NbPt4 [I4/m] by HISS => calculated bandgap energy 0.00 eV
Hf2Ti2O [P4/mmm], -1% uniaxial strain along [110] by PBEsol+U => density of states N(E) averaged over approximately EF ± 0.2 eV 0.717 states/eV per atom, E_strained − E_unstrained 1.252 meV/atom, σ (uniaxial, tension positive) -2.259 GPa
orthorhombic Ag-Cu-Ni compound Ag8CuNi [Cmmm], (001) plane strained biaxially by +1.5% by DFT (PBEsol) => density of states N(E) averaged over approximately EF ± 0.2 eV 0.304 states/eV per atom, E_strained − E_unstrained 2.284 meV/atom, mean in-plane stress (negative in compression) 1.542 GPa
trigonal Au-Cu-Sn compound AuCu2Sn [P3m1] by WC => calculated bandgap energy 0.00 eV
rhombohedral BeHg3S3Te [R3m], -0.8% axial strain in the [1-100] direction by DFT (LDA) => E_strained − E_unstrained 0.294 meV/atom, σ (uniaxial, tension positive) -0.414 GPa
rhombohedral lead germanide (Pb3Ge7) [R3m] by DFT (LDA) => ΔHf 0.19 eV per atom
rhombohedral magnesium bismuth zirconium oxide (MgBi2ZrO6) [R-3] by optB88-vdW => mean atomic volume 13.7 Å³ per atom
monoclinic sodium indium bromide (Na2In3Br5) [C2/m] by DFT (r2SCAN) => average distance from the In site to its 6 nearest neighbors 3.307 Å
orthorhombic Nb-Mo compound NbMo3 [Immm] by hybrid DFT (HSE06) => calculated bandgap energy 0.00 eV
tetragonal lead indium oxide (Pb2In2O5) [P4/mmm] by DFT (PBEsol) => mean atomic volume 15.3 Å³ per atom
rhombohedral Ca3F2N2Sr [R-3m] by hybrid DFT (HSE06) => mean atomic volume 16.5 Å³ per atom
tetragonal Ti-Mo-Cu-Ni compound Ti6Mo2CuNi3 [I4mm] by hybrid DFT (HSE06) => calculated bandgap energy 0.00 eV